{"formula": "B3 Cr2", "sg": "No. 63", "xc": "r²SCAN", "DOS near E_F (about ±0.2 eV) [states/eV per atom]": 0.584}
{"formula": "Hf1 Zr7", "sg": "No. 71", "case": "+2.4% biaxial strain in (100), no Poisson relaxation", "xc": "r²SCAN", "DOS near E_F (about ±0.2 eV) [states/eV per atom]": 0.996, "strain energy per atom [meV per atom]": 18.75, "mean in-plane stress σ_∥ (positive = tensile) [GPa]": 5.252}
{"formula": "Mo2 Nb1 O6 Ti1", "sg": "No. 146", "xc": "r²SCAN", "DOS near E_F (about ±0.2 eV) [states/eV per atom]": 0.197, "maximum atom-resolved spin moment [μB]": 1.848}
{"formula": "Nb6 V1", "sg": "No. 148", "xc": "GGA-PBEsol", "DOS near E_F (about ±0.2 eV) [states/eV per atom]": 1.469}
{"formula": "L12 Pt3Al", "case": "+1% isotropic strain within the (111) plane", "xc": "HSE", "DOS near E_F (about ±0.2 eV) [states/eV per atom]": 0.506, "avg. Fermi velocity v_F [10⁵ m/s]": 5.328}
{"formula": "Ag2 Ca1 Ge1 O4", "sg": "No. 23", "case": "constrained to the SrAg2GeO4 lattice", "xc": "GGA-PBEsol", "DOS near E_F (about ±0.2 eV) [states/eV per atom]": 0.052}
{"formula": "Nb1 S1 Se5 Ti2", "sg": "No. 156", "case": "+1% isotropic strain within the (0001) plane", "xc": "r²SCAN", "DOS near E_F (about ±0.2 eV) [states/eV per atom]": 0.416}
{"formula": "Co1 Mn2 Ni3 Pt2", "sg": "No. 38", "xc": "r²SCAN", "DOS near E_F (about ±0.2 eV) [states/eV per atom]": 0.493, "spin polarization around the Fermi energy [%]": -35.67, "maximum atom-resolved spin moment [μB]": 3.803}
{"formula": "ScTaRuIn", "sg": "P4mm", "xc": "GGA-PBEsol", "DOS near E_F (about ±0.2 eV) [states/eV per atom]": 0.764, "avg. Fermi velocity v_F [10⁵ m/s]": 2.382}
{"formula": "Cu4 Sc3", "sg": "No. 139", "case": "+1.6% biaxial strain in (001), no Poisson relaxation", "xc": "GAM", "DOS near E_F (about ±0.2 eV) [states/eV per atom]": 0.844, "spin polarization around the Fermi energy [%]": 15.54, "maximum atom-resolved spin moment [μB]": 0.147}
{"formula": "hcp copper", "sg": "No. 194", "case": "+3% isotropic strain within the (0001) plane", "xc": "HSE", "DOS near E_F (about ±0.2 eV) [states/eV per atom]": 0.232, "avg. Fermi velocity v_F [10⁵ m/s]": 13.92, "strain energy per atom [meV per atom]": 11.15, "mean in-plane stress σ_∥ (positive = tensile) [GPa]": 6.485}
{"formula": "Ag5 Y1", "sg": "No. 12", "xc": "GGA-PBEsol", "remark": "doubtful: it relaxed to a cell whose proportions differ from the given one's by over 8%", "DOS near E_F (about ±0.2 eV) [states/eV per atom]": 0.416, "modulus of rigidity (Hill average) [GPa]": 23.46, "polycrystalline Young's modulus (Hill) [GPa]": 65.14, "ν_H": 0.388, "polycrystalline longitudinal sound velocity [km/s]": 3.694, "isotropic aggregate V_S [km/s]": 1.578}